Simulation summary

formula  case  method  remark  result
added Ag atom in a-WN  relaxation started from the biggest holes in the network, averaged over sites  r²SCAN  this method missed its lab check; a learned potential made the glass; the glass settled further at some sites; a lower path may be missing; other atoms move most in some hops; single hops understate the barrier to diffusion  energy barrier of the most facile single hop 1.72 eV; dissolution energy at the saddle point of the lowest-barrier hop, relative to bulk Ag 3.60 eV
added Al atom in a-Ta₅₀Si₂₀N₃₀  relaxation started from the biggest holes in the network, averaged over sites  r²SCAN  this method missed its lab check; a learned potential made the glass; other atoms move most in some hops; single hops understate the barrier to diffusion  energy barrier of the most facile single hop 1.63 eV; dissolution energy at the saddle point of the lowest-barrier hop, relative to bulk Al 2.20 eV
an extra Ru atom in amorphous Ru70Ta30  relaxed from the largest voids, mean over sites  r²SCAN  this method missed its lab check; a learned potential made the glass; other atoms move most in some hops; single hops understate the barrier to diffusion  energy barrier of the most facile single hop 1.75 eV
added Au atom in a-TaN  relaxation started from the biggest holes in the network, averaged over sites  r²SCAN  this method missed its lab check; a learned potential made the glass; a lower path may be missing; single hops understate the barrier to diffusion  energy barrier of the most facile single hop 3.05 eV; dissolution energy at the saddle point of the lowest-barrier hop, relative to bulk Au 3.90 eV
added Al atom in a-Ru₅₀Zr₅₀  relaxation started from the biggest holes in the network, averaged over sites  r²SCAN  this method missed its lab check; a learned potential made the glass; single hops understate the barrier to diffusion  energy barrier of the most facile single hop 1.08 eV
added K atom in a-Ta₂N  relaxation started from the biggest holes in the network, averaged over sites  PBEsol on r2SCAN geometries  the same calculation in r2SCAN missed its lab check; a learned potential made the glass; single hops understate the barrier to diffusion  energy barrier of the most facile single hop 2.75 eV; dissolution energy at the saddle point of the lowest-barrier hop, relative to bulk K 6.02 eV
added Ru atom in a-Pd₈₀Si₂₀  relaxation started from the biggest holes in the network, averaged over sites  PBEsol on r2SCAN geometries  the same calculation in r2SCAN missed its lab check; a learned potential made the glass; other atoms move most in some hops; the electronic state varies in some hops; single hops understate the barrier to diffusion  energy barrier of the most facile single hop 1.08 eV
added Rh atom in a-Ta₄N₅  relaxation started from the biggest holes in the network, averaged over sites  RPBE on r2SCAN geometries  the same calculation in r2SCAN missed its lab check; a learned potential made the glass; the glass settled further at some sites; single hops understate the barrier to diffusion  energy barrier of the most facile single hop 1.18 eV; dissolution energy at the saddle point of the lowest-barrier hop, relative to bulk Rh 1.60 eV
added Ta atom in a-W₄N  relaxation started from the biggest holes in the network, averaged over sites  r²SCAN  this method missed its lab check; a learned potential made the glass; single hops understate the barrier to diffusion  energy barrier of the most facile single hop 2.82 eV; dissolution energy at the saddle point of the lowest-barrier hop, relative to bulk Ta 3.13 eV
an extra Mo atom in amorphous Ti42C17N41  relaxed from the largest voids, mean over sites  RPBE on r2SCAN geometries  the same calculation in r2SCAN missed its lab check; a learned potential made the glass; single hops understate the barrier to diffusion  energy barrier of the most facile single hop 1.13 eV; dissolution energy at the saddle point of the lowest-barrier hop, relative to bulk Mo 1.97 eV
an extra Cu atom in amorphous Ru46W28N26  relaxed from the largest voids, mean over sites  PBEsol on r2SCAN geometries  the same calculation in r2SCAN missed its lab check; a learned potential made the glass; the glass settled further at some sites; single hops understate the barrier to diffusion  energy barrier of the most facile single hop 1.25 eV; dissolution energy at the saddle point of the lowest-barrier hop, relative to bulk Cu 1.51 eV
added Pd atom in a-Ta₄N₅  relaxation started from the biggest holes in the network, averaged over sites  RPBE on r2SCAN geometries  the same calculation in r2SCAN missed its lab check; a learned potential made the glass; other atoms move most in some hops; the glass settled further at some sites; single hops understate the barrier to diffusion  energy barrier of the most facile single hop 1.29 eV; dissolution energy at the saddle point of the lowest-barrier hop, relative to bulk Pd 1.97 eV
added Rh atom in a-TiN  relaxation started from the biggest holes in the network, averaged over sites  r²SCAN  this method missed its lab check; a learned potential made the glass; single hops understate the barrier to diffusion  energy barrier of the most facile single hop 1.68 eV; dissolution energy at the saddle point of the lowest-barrier hop, relative to bulk Rh 2.17 eV
added In atom in a-Ti₄₂C₁₇N₄₁  relaxation started from the biggest holes in the network, averaged over sites  r²SCAN  this method missed its lab check; a learned potential made the glass; other atoms move most in some hops; single hops understate the barrier to diffusion  energy barrier of the most facile single hop 1.04 eV; dissolution energy at the saddle point of the lowest-barrier hop, relative to bulk In 2.36 eV
added Ru atom in a-Zr₄₁Si₁₁N₄₈  relaxation started from the biggest holes in the network, averaged over sites  RPBE on r2SCAN geometries  the same calculation in r2SCAN missed its lab check; a learned potential made the glass; single hops understate the barrier to diffusion  energy barrier of the most facile single hop 1.10 eV; dissolution energy at the saddle point of the lowest-barrier hop, relative to bulk Ru 1.69 eV
added Mo atom in a-Cu₅₀Ta₅₀  relaxation started from the biggest holes in the network, averaged over sites  r²SCAN  this method missed its lab check; a learned potential made the glass; single hops understate the barrier to diffusion  energy barrier of the most facile single hop 0.97 eV